We ran HSE06 on the InAg$_3$Mg$_2$(10$\bar{1}$0) surface [P$\bar{3}$m1, No. 164] (slab thickness = 12.2 Å) (remark: doubtful: it includes the strain energy of another functional's geometry) and found that its surface energy per unit area is 0.91 J/m².
When the ZnRu$_2$O$_6$(001) surface [P4$_2$/mnm, No. 136] (slab thickness = 9.1 Å) is calculated with MACE-MPA-0 (machine-learned potential), the surface energy per unit area is 1.09 J/m².
We ran LDA on the (11-20) surface of RbCdInCl6 [P312] (13.3 Å film) (remark: doubtful: it includes the strain energy of another functional's geometry) and found that its surface energy per unit area is 0.24 J/m².
We ran HSE06 on the TlMg$_2$(10$\bar{1}$0) surface [P$\bar{6}$2m, No. 189] (slab thickness = 7.0 Å) (remark: doubtful: it includes the strain energy of another functional's geometry) and found that its surface energy per unit area is 0.60 J/m².
We ran LDA on the (100) surface of Na2CN2 [C2/m] (9.5 Å film) (remark: doubtful: it includes the strain energy of another functional's geometry) and found that its surface energy per unit area is 0.72 J/m².
We ran mBEEF on the copper germanide(100) surface [I4/mmm, No. 139] (slab thickness = 14.7 Å) (remark: doubtful: it includes the strain energy of another functional's geometry) and found that its surface energy per unit area is 1.18 J/m².
When the TiLiRb$_2$Cl$_6$(10$\bar{1}$0) surface [P$\bar{3}$m1, No. 164] (slab thickness = 6.0 Å) is calculated with MACE-MPA-0 (machine-learned potential), the surface energy per unit area is 0.11 J/m².
We ran LDA on the ZnMgSe$_2$(100) surface [Pmn2$_1$, No. 31] (slab thickness = 6.1 Å) (remark: doubtful: it includes the strain energy of another functional's geometry) and found that its surface energy per unit area is 0.56 J/m².
When the Pd$_5$Pt$_2$(001) surface [C2/m, No. 12] (slab thickness = 6.1 Å) is calculated with BEEF-vdW (remark: doubtful: it includes the strain energy of another functional's geometry), the surface energy per unit area is 1.55 J/m².
We ran r²SCAN+SOC on the (10-10) surface of Ti3TaSn2 [P-3m1] (12.1 Å film) (remark: doubtful: it includes the strain energy of another functional's geometry) and found that its surface energy per unit area is 1.76 J/m².
When the aluminum antimonide(100) surface [P4$_2$/mnm, No. 136] (slab thickness = 18.7 Å) is calculated with BLYP (remark: doubtful: it includes the strain energy of another functional's geometry), the surface energy per unit area is 0.47 J/m².
We ran HSE06 on the Sn$_2$Ag$_8$Mg(110) surface [C2/m, No. 12] (slab thickness = 7.9 Å) (remark: doubtful: it includes the strain energy of another functional's geometry) and found that its surface energy per unit area is 0.88 J/m².